DFT (r2SCAN) gives Au8GeSb2 (C2/m) an ε′(633 nm) of -20 and an imaginary dielectric function ε2(633 nm) of 22. DFT (r2SCAN) gives Sr3Pt4Zn7 (C2/m) an ε′(633 nm) of -12 and an imaginary dielectric function ε2(633 nm) of 16. DFT (r2SCAN) gives Sc6Pt5In (Cmmm) an ε′(633 nm) of -4.3 and an imaginary dielectric function ε2(633 nm) of 7.7. DFT (r2SCAN) predicts that Ag2Au9In (P4/mmm) has an ε′(633 nm) of -13 and an imaginary dielectric function ε2(633 nm) of 3.5.